According to DFT (r2SCAN), a (112̄0) slab of NSc₂ in R3̄m (4.8 Å thick film) has a N(E) within ~0.2 eV of E_F of 1.243 states/eV per atom.
At the DFT (r2SCAN) level, a (101̄0) slab of Ag₅Cu₄ in P31m (16.5 Å thick film) shows a N(E) within ~0.2 eV of E_F of 0.266 states/eV per atom.
According to DFT (PBEsol), a (010) slab of Al₂Si₂Sr₃ in Immm (9.5 Å thick film) has a N(E) within ~0.2 eV of E_F of 0.583 states/eV per atom.
According to optPBE-vdW, Ag₂Co₂Cu in C2/m has a N(E) within ~0.2 eV of E_F of 1.132 states/eV per atom, a spin polarization near E_F of -72.83 % and a highest spin moment of any atom of 1.611 μB.
According to DFT (PBEsol), La₄N₂O in R3̄m has a N(E) within ~0.2 eV of E_F of 0.625 states/eV per atom, an arithmetic mean of the Voigt and Reuss shear moduli of 21.14 GPa, an E_VRH of 57.35 GPa, an elastic stiffness coefficient c11 of 141.7 GPa, an elastic stiffness coefficient c12 of 53.55 GPa and an elastic stiffness coefficient c13 of 34.18 GPa.
At the DFT (r2SCAN) level, Pt₅Zn₄Zr in P4/mmm shows a N(E) within ~0.2 eV of E_F of 0.343 states/eV per atom.
At the DFT (LDA) level, a (110)-oriented slab of Hf₂InZn (with a thickness of about 8 Å) shows a N(E) within ~0.2 eV of E_F of 0.924 states/eV per atom.
According to WC, L12 Rh₃Ta has a N(E) within ~0.2 eV of E_F of 0.529 states/eV per atom and an average Fermi velocity of 5.310 10⁵ m/s.